DFT results

Compound & Space group & System & Method & Remark & Result \\
\hline
hafnium zirconium titanium oxide HfZrTi$_{2}$O$_{8}$ & Cmm2, #35 & - & PBE0 & - & calculated largest spacing between adjacent energy levels near the Fermi level 4.675 eV; calculated electronic gap between occupied and empty levels 4.675 eV \\
Ge3SSeTe & Cm, monoclinic & (010) slab, 8.0 Å film & rev-vdW-DF2 & doubtful: it includes the strain energy of another functional's geometry & γ$_{surf}$ 0.38 J/m^2 \\
ruthenium cobalt silicide RuCoSi$_{2}$ & P4/mmm, #123 & (110) surface, 8.2 Å film & PBEsol & - & electronic density of states near the Fermi level (within about 0.2 eV) 0.421 states/eV per atom \\
titanium aluminum arsenide TiAlAs & Fdd2, #43 & (010) surface, 6.7 Å film & revPBE & - & electron work function 3.85 eV \\